First-principles data

Calculations on a (110)-oriented surface of Ta₃Mo₂Fe (space group P4/mmm, #123) (t_film = 6.7 Å) with GGA-PBEsol yield a surface energy of 2.96 J/m².
With vdW-DF2, we obtain for In-site Pb (Pb_In) in InAl₅Sb₆ (space group P3m1, #156) (1 of 4 replaced) (remark: doubtful: the moment doesn't fit the electron count, so bands are partly filled on this k-mesh) a net spin moment of the cell of 0.561 μB and a largest spin moment on one atom of 0.061 μB.
With GGA-PBEsol, we obtain for neutral antisite Co on the Li sublattice (Co_Li) in LiZrCoGe (space group F4̄3m, #216) (32-atom supercell, elemental reference states) a formation energy of 0.91 eV.
With r²SCAN, we obtain for Nb substituting for Hf (3-fold site) in Hf3C2Si (space group P63/mmc) (1 in 18) a lattice constant a of 3.284 Å, a lattice constant c of 18.52 Å, a mean distance from the doped site to its 3 nearest neighbours of 2.204 Å and a change in volume per atom of -0.692 %.
With SevenNet-0 (machine-learned potential), we obtain for In-site Si (Si_In) in MgZr₄InC₂ (space group P6̄m2, #187) (1 of 4 replaced) a substitution energy of 0.24 eV.
With rev-vdW-DF2, we obtain for the neutral O interstitial (Oᵢ) in Ru₃PtNi₃Ge₄ (space group P3m1, #156) (33-atom supercell, elemental reference states) (remark: doubtful: it includes the strain energy of another functional's geometry) a formation energy of -2.05 eV.
Calculations on Ti₃Si₅Ge (space group C2, #5) with HISS yield a calculated band gap of 0.00 eV.
With HSE, we obtain for ordered Cd₀.₅Zn₀.₅S (space group Pm, #6) a calculated widest gap near the Fermi level of 2.514 eV and a calculated gap between filled and empty levels of 2.514 eV.